Computed values

wurtzite AlN co-doped with Ga (16.7% of cation sites) and Gd (16.7% of cation sites), stress-free, one quasi-random Al32Ga8Gd8N48 cell, single domain
functional: r2SCAN+rVV10
remark: not checked against measurements
piezoelectric tensor component e33: 1.49 C/m²
piezoelectric tensor component e31: -0.60 C/m²
piezoelectric tensor component e15: -0.40 C/m²
e31,f: -1.15 C/m²

wurtzite ZnO with Sr on 16.7% of the cation sites, stress-free, one quasi-random Zn40Sr8O48 cell, single domain
functional: HSE
remark: not checked against measurements
piezoelectric tensor component e33: 1.23 C/m²
piezoelectric tensor component e31: -0.59 C/m²
piezoelectric tensor component e15: -0.43 C/m²
e31,f: -1.27 C/m²

wurtzite GaN co-doped with Be (16.7% of cation sites) and Si (16.7% of cation sites), stress-free, one quasi-random Ga32Be8Si8N48 cell, single domain
functional: r2SCAN+rVV10
remark: not checked against measurements
piezoelectric tensor component e33: 0.64 C/m²
piezoelectric tensor component e31: -0.27 C/m²
piezoelectric tensor component e15: -0.19 C/m²
e31,f: -0.41 C/m²

aluminum- and yttrium-doped Pca2_1 ZrO2 with the two dopants on 6.25% and 6.25% of the cation sites respectively and 3.12% of the O sites vacant for charge compensation, stress-free, one quasi-random Zr28Al2Y2O62 cell, single domain, axis 1 the long one and 3 along the polarization as counted from fluorite
functional: r2SCAN+rVV10
remark: not checked against measurements; a more distorted form of the stress-free polar phase is lower
piezoelectric tensor component e33: -1.96 C/m²
piezoelectric tensor component e31: -1.61 C/m²
piezoelectric tensor component e32: -1.63 C/m²
piezoelectric tensor component e15: -0.20 C/m²
piezoelectric tensor component e24: 0.78 C/m²

wurtzite AlN co-doped with Be (16.7% of cation sites) and Zr (16.7% of cation sites), stress-free, one quasi-random Al32Be8Zr8N48 cell, single domain
functional: r2SCAN+rVV10
remark: not checked against measurements
piezoelectric tensor component e33: 2.34 C/m²
piezoelectric tensor component e31: -0.42 C/m²
piezoelectric tensor component e15: -0.15 C/m²
e31,f: -1.54 C/m²

Hf0.5Zr0.5O2:Lu (Pca2₁, 18.8% cation-site substitution, 4.69% of O sites vacant for charge balance), stress-free, one quasi-random Hf13Zr13Lu6O61 cell, single domain, axis 1 the long one and 3 along the polarization as counted from fluorite
functional: r²SCAN
remark: not checked against measurements; the polar phase is strongly distorted
piezoelectric tensor component e33: -0.33 C/m²
piezoelectric tensor component e31: -0.11 C/m²
piezoelectric tensor component e32: -0.60 C/m²
piezoelectric tensor component e15: 0.17 C/m²
piezoelectric tensor component e24: 0.76 C/m²

polar orthorhombic (Pca21) ZrO2 with Y on 6.25% of the cation sites and F on 3.12% of the anion sites, stress-free, one quasi-random Zr30Y2O62F2 cell, single domain, axis 1 the long one and 3 along the polarization as counted from fluorite
functional: GGA-PBEsol
remark: not checked against measurements
piezoelectric tensor component e33: -1.45 C/m²
piezoelectric tensor component e31: -1.47 C/m²
piezoelectric tensor component e32: -1.69 C/m²
piezoelectric tensor component e15: -0.25 C/m²
piezoelectric tensor component e24: 0.75 C/m²

wurtzite AlN in which Zn replaces 18.8% of the cations and 6.25% of the N sites are left vacant for charge compensation, stress-free, one quasi-random Al39Zn9N45 cell, single domain
functional: r2SCAN+rVV10
remark: not checked against measurements
piezoelectric tensor component e33: 1.40 C/m²
piezoelectric tensor component e31: -0.50 C/m²
piezoelectric tensor component e15: -0.29 C/m²
e31,f: -0.96 C/m²

magnesium-doped wurtzite ZnO (58.3% of cation sites), stress-free, one quasi-random Mg28Zn20O48 cell, single domain
functional: HSE
remark: not checked against measurements
piezoelectric tensor component e33: 1.47 C/m²
piezoelectric tensor component e31: -0.61 C/m²
piezoelectric tensor component e15: -0.42 C/m²
e31,f: -1.41 C/m²

ZrO2:Y (Pca2₁, 6.25% cation-site substitution, 1.56% of O sites vacant for charge balance), (111) film at +2% biaxial strain, one quasi-random Zr30Y2O63 cell, single domain, axis 1 the long one and 3 along the polarization as counted from fluorite
functional: r²SCAN
remark: not checked against measurements
piezoelectric tensor component e33: -1.43 C/m²
piezoelectric tensor component e31: -2.73 C/m²
piezoelectric tensor component e32: -2.23 C/m²
piezoelectric tensor component e15: -0.39 C/m²
piezoelectric tensor component e24: 0.76 C/m²

wurtzite AlN with Ge on 12.5% of the cation sites and compensating vacancies on 4.17% of the cation sites, stress-free, one quasi-random Al40Ge6N48 cell, single domain
functional: DFT-LDA
remark: not checked against measurements
piezoelectric tensor component e33: 1.61 C/m²
piezoelectric tensor component e31: -0.61 C/m²
piezoelectric tensor component e15: -0.37 C/m²
e31,f: -1.09 C/m²

lanthanum- and titanium-doped Pca2_1 Hf0.5Zr0.5O2 with the two dopants on 6.25% and 3.12% of the cation sites respectively and 1.56% of the O sites vacant for charge compensation, stress-free, one quasi-random Zr15Hf14La2TiO63 cell, single domain, axis 1 the long one and 3 along the polarization as counted from fluorite
functional: HSE
remark: not checked against measurements
piezoelectric tensor component e33: -1.51 C/m²
piezoelectric tensor component e31: -2.35 C/m²
piezoelectric tensor component e32: -1.78 C/m²
piezoelectric tensor component e15: -0.47 C/m²
piezoelectric tensor component e24: 0.52 C/m²

Hf0.5Zr0.5O2:Y (Pca2₁, 12.5% cation-site substitution, 3.12% of O sites vacant for charge balance), stress-free, one quasi-random Hf14Zr14Y4O62 cell, single domain, axis 1 the long one and 3 along the polarization as counted from fluorite
functional: HSE
remark: not checked against measurements; functionals disagree widely
piezoelectric tensor component e33: -0.42 C/m²

wurtzite ZnO with 4.17% of the anions replaced by Se, stress-free, Zn48O46Se2 cell, single domain
functional: r2SCAN+rVV10
remark: not checked against measurements
piezoelectric tensor component e33: 1.30 C/m²
piezoelectric tensor component e31: -0.62 C/m²
piezoelectric tensor component e15: -0.51 C/m²
e31,f: -1.28 C/m²

calcium-doped wurtzite ZnO (8.33% of cation sites), (0001) film at +2% biaxial strain, one quasi-random Zn44Ca4O48 cell, single domain
functional: r2SCAN+rVV10
remark: not checked against measurements
piezoelectric tensor component e33: 1.84 C/m²
piezoelectric tensor component e31: -0.52 C/m²
piezoelectric tensor component e15: -0.40 C/m²
e31,f: -1.79 C/m²

wurtzite AlN with Zn on 16.7% of the cation sites and Hf on 16.7% of the cation sites, (0001) film at +2% biaxial strain, one quasi-random Al32Zn8Hf8N48 cell, single domain
functional: GGA-PBEsol
remark: not checked against measurements
piezoelectric tensor component e33: 2.89 C/m²
piezoelectric tensor component e31: -0.58 C/m²
piezoelectric tensor component e15: -0.19 C/m²
e31,f: -2.32 C/m²